Simulation summary

With optB86b-vdW, we obtain for Ba4Sb5I2 in I4/mmm a mean atomic volume of 36.9 Å³ per atom.

With HSE06, intrinsic part, bands filled at 300 K, we obtain for YPbH in P-6m2, hexagonal a HSE06 SHC of 282 ħ/e S/cm and a HSE06 spin Hall conductivity with spin polarization parallel to the spin current of 247 ħ/e S/cm.

Calculations on ZnAlSbSe in Cc, monoclinic with HSE06 hybrid DFT yield a net spin moment of 0.00 μ_B/atom.

With r2SCAN meta-GGA, we obtain for CaTiPd2 in P4/mmm, tetragonal a mass density of 6.70 g/cc, a formation energy ΔE_cp relative to the most competing phases of 20 meV atom⁻¹, a cohesive energy per atom of 4.33 eV atom⁻¹ and a density of states at the Fermi level of 0.74 per eV per atom.